Computed values

According to PET-OMat-S (machine-learned potential), NbMnB2 (Amm2) has a lowest optical phonon at the zone centre (negative if imaginary) of 228.2 cm⁻¹.

At the HSE06@PBE level, the Sb<sub>Si</sub> defect (site 2 of 2) in coesite (silica) (1 out of 8) shows a calculated widest gap near the Fermi level of 3.640 eV, a calculated gap between filled and empty levels of 1.631 eV, a net spin moment of the cell of 1 μB and a largest spin moment on one atom of 0.221 μB. In the lab, undoped SiO2 (hexagonal, P3121) shows a band gap of 8.9 eV (direct).